Q: What does r2SCAN give for the (121) surface of V3CoNi2Si3 (Pnma)?
A: The E_surf is 2.41 J/m^2.

Task: estimate the r²SCAN+U result for lithium iron fluorosulphate (LiFe(SO4)F) (P21/c) (element: Li).
Answer: average binding energy of lithium to the host lattice 4.41 eV, average open-circuit voltage (OCV) for full lithium removal 4.41 V, volume expansion on Li insertion, relative to the empty host 9.9 % and ΔE vs. competing phases (all Li extracted) 176 meV/atom